First-principles data

According to r²SCAN, Ta on Al's site in alpha-Al2O3 (R-3c) (charge +2, atom: Al with 6 O at 1.81 to 2.07 Å, 2.8 Å from the defect) has a ground-state partial charge on aluminum from Bader analysis of 2.50 e and a Bader charge difference Δq of Al (defective minus pristine crystal) of -0.01 e.

At the r²SCAN level, the H-N pair (H_i–N_i) in AlN (aluminum nitride) (charge -2, atom: Al with 1 H at 1.76 Å and 4 N at 1.79 to 1.98 Å, 1.8 Å from the defect) shows a ground-state partial charge on aluminum from Bader analysis of 2.40 e and a Bader charge difference Δq of Al (defective minus pristine crystal) of 0.00 e.